First-principles data

With r²SCAN with hybrid band edges, we obtain for a-B0.7Sr0.3O1.35/GaN (remark: a learned potential made the glass; this method failed a lab check: barrier for electrons) an electron barrier from GaN into B0.7Sr0.3O1.35 of 3.014 eV.

Calculations on Ba(110) on Sc2O3(110) (bixbyite structure) with r²SCAN+rVV10 with HSE06 band edges yield a Schottky barrier Φ_n of 1.03 eV.